DFT results

SevenNet-0 (machine-learned potential) run on AlLaSn (I4/mmm) finished: elastic constant C44 = 17.64 GPa, Poisson's ratio (Hill average) = 0.347, longitudinal speed of sound in a polycrystal = 3.984 km/s, transverse speed of sound in a polycrystal = 1.926 km/s, elastic Debye temperature = 215.6 K